Simulation summary

formula, space group, case, functional, remark, work function [eV], measured
Ba4CaZn, P4/mmm, "(1 1 0)-oriented surface, film thickness 8.7 Å", vdW-DF2, -, 2.75, -
LaY5Al4, P4/mmm, "(1 0 1)-oriented surface, film thickness 10.5 Å", r2SCAN+rVV10, -, 3.60, -
Ca2Pd2Bi, -, "(100)-oriented film, thickness ≈ 8 Å, indices referred to the ordered cell, Ba substituted for the outermost Ca", rev-vdW-DF2, -, 2.24, -
Zr4SiC2P, P-6m2, "(11-20)-oriented surface, film thickness 5.0 Å", r2SCAN+SOC, -, 3.39, -
VMo6, R-3m, "(0001) surface, 6.3 Å film", HSE06, -, 3.86, -
Sc3AsTe, P21/m, "(0 1 0)-oriented surface, film thickness 7.9 Å", r2SCAN+rVV10, -, 3.59, -
Mg6Ga5Al, Immm, "(0 0 1)-oriented surface, film thickness 6.4 Å", r2SCAN+D3(BJ)+SOC, -, 3.72, -
TiPd4Al3, R-3m, "(11-20)-oriented surface, film thickness 6.5 Å", HSE06, -, 4.62, -
DyS (dysprosium monosulfide), Fm-3m, "(1 1 0)-oriented surface, film thickness 7.8 Å", PBEsol, "not the ground state; doubtful: the run may have ended in a false, metastable or unconverged electronic or spin state", 2.69, -
Ca2Mg3La, P4/mmm, "(110) surface, 11.0 Å film", r2SCAN, -, 3.02, -
Pt2Cu13, P-1, "(1 0 0)-oriented surface, film thickness 10.6 Å", rev-vdW-DF2, -, 4.77, -
Y2IrIn, P4/mmm, "(110) surface, 9.7 Å film", PBEsol, -, 3.47, -
Ba2Y2Ge2O, I4/mmm, "(1 0 0)-oriented surface, film thickness 9.3 Å", r2SCAN, -, 2.16, -
Pd5Sn, R32, "(10-10)-oriented surface, film thickness 8.3 Å", HSE06, -, 4.77, -
PdAg, P-6m2, "(11-20)-oriented surface, film thickness 7.0 Å", PBEsol, -, 4.49, -
Mg3ZrAu2, Pmc21, "(1 1 0)-oriented surface, film thickness 12.1 Å", HSE06, -, 4.00, -
ZrPdNiSn, F-43m, "(1 1 0)-oriented surface, film thickness 4.5 Å", LDA, -, 4.37, -
HfZrCN, I-4m2, "(1 0 0)-oriented surface, film thickness 9.2 Å", LDA, -, 3.16, -
RuO2 (ruthenium(IV) oxide), C2/m, "(1 1 0)-oriented surface, film thickness 9.0 Å", PBEsol, -, 4.57, "RuO2 (P42/mnm): work function = 5 eV (approximate, electrode)"
TlFeSe2, C2/m, "(100) surface, 5.1 Å film", PBEsol, -, 4.05, -
Zr4AgZn, P4/mmm, "(1 1 0)-oriented surface, film thickness 9.2 Å", HSE06, -, 4.11, -
HfNbNiSi2, C2/m, "(0 1 0)-oriented surface, film thickness 7.6 Å", r2SCAN+rVV10, -, 4.42, -
Ti2NbC2N, I4mm, "(1 0 0)-oriented surface, film thickness 9.2 Å", r2SCAN, -, 3.53, -
Fe2Co3Ni2, R3m, "(11-20)-oriented surface, film thickness 4.9 Å", optPBE-vdW, -, 4.52, -